1. Ru2Al3 [I4/mmm], free-standing 0.66 nm thick (101) film, 11 atomic layers, both faces Al-terminated and cut 0.58 Å above the next Al layer, 300 K, current along [010]: r2SCAN (remark: not checked against measurements) conductance per unit width in the ballistic limit (Fermi energy shifted by -0.2 eV) 5.18 G₀/nm, conductance per unit width in the ballistic limit (Fermi energy shifted by -0.1 eV) 4.83 G₀/nm, conductance per unit width in the ballistic limit (Fermi energy shifted by +0.1 eV) 4.41 G₀/nm, conductance per unit width in the ballistic limit (Fermi energy shifted by +0.2 eV) 4.18 G₀/nm
2. bare hexagonal La2O3(0001), reaction La* + 3 HCl(g) + NH3(g) → La vacancy holding 3 H + LaCl3(NH3)(g) at a top La atom (originally bonded to 6 O), 1.20 nm² cell: ωB97M-V//r2SCAN+rVV10 (remark: not checked against measurements; the last uptake includes an O atom's return to its site) net reaction energy per atom removed -2.20 eV
3. Zn on the Ni site at the Σ3 (111)[1-10] symmetric tilt grain boundary of CsCl-type NiAl, GB solute coverage = 1.76 atoms nm⁻²: r2SCAN (remark: not checked against measurements) segregation energy at the most favorable site relative to the corresponding bulk NiAl site, negative if segregating -0.52 eV
4. reaction Ir(EtCp)(cod)* → Ir(cod)* + (EtCp)* on Ir(100), cod: 1,5-cyclooctadiene: harmonic transition-state theory on RPBE//rev-vdW-DF2 (remark: DFT didn't follow the whole path; the reactant is unbound in this method, so this means little) decadic logarithm of the forward rate coefficient in s⁻¹ at 200 °C 10.2, decadic logarithm of the forward rate coefficient in s⁻¹ at 300 °C 10.7, decadic logarithm of the forward rate coefficient in s⁻¹ at 400 °C 11.0
5. bare CoSi2(111), ending in a Si-Co-Si trilayer, surface Si atom (bonded to 3 Co, and to O of the adsorbate; 0.3 Å above the adsorbate-free surface's top heavy atom) beside intact adsorbed RuO4, coverage 0.91 per nm²: r2SCAN on r2SCAN+rVV10 geometries (remark: partly dissociated, with a bond stretched by over 18%; may be in another magnetic state; at best metastable, as a reacted form is lower; a bond of the surface opens) Bader atomic charge q(Si) in the electronic ground state 1.33 e, final-state partial charge on Si from Bader analysis, including the charge of the core hole 0.67 e
6. zinc-blende AlAs [F-43m], S on As's site, charge +1, atom: Al with 3 As at 2.44 Å and 1 S at 2.47 Å, 2.5 Å from the defect: r2SCAN ΔSCF (remark: such values missed their lab check, which had only other elements; one k-point can split like atoms by about 0.3 eV) Al 2p core-level binding energy shift from the defect-free crystal 0.90 eV, initial-state contribution to the Al 2p core-level shift relative to the perfect crystal 0.85 eV, final-state contribution to the Al 2p core-level shift relative to the perfect crystal 0.05 eV
7. hydroxylated anatase TiO2(001) surface (4.7 terminal OH/nm²), O atom (in C3H8O2Ti; bonded to C and Ti) of the adsorbed product of the step (O)2Ti(OiPr)2* + H2O → (O)2Ti(OH)(OiPr)* + iPrOH (earlier: Ti(OiPr)4 binds at O-H and loses OiPr as iPrOH, then the grafted group loses OiPr as iPrOH to another O-H), 0.78 nm⁻² coverage: HSE06 ΔSCF on r2SCAN+rVV10 geometries (remark: not checked against measurements; the real surface's full reconstruction is left out; the product may have lower forms) ΔBE of O 1s with respect to O bonded to C and Ti in isolated gas-phase titanium tetraisopropoxide 0.16 eV
8. hydroxylated bixbyite In2O3(111), with 3.4 bridging OH per nm², C atom (in C2F3O2; bonded to 2 O and C) of the adsorbed product of the step OH* + CF3COOH → O2CCF3* + H2O, coverage 0.56 per nm²: PBEsol ΔSCF on r2SCAN+rVV10 geometries (remark: not checked against measurements; the product may have lower forms; less sure, as electrons probably drifted into a level that the hole pulls down) C 1s BE shift (reference: C attached to C and 2 O in CF3COOH vapor) -3.07 eV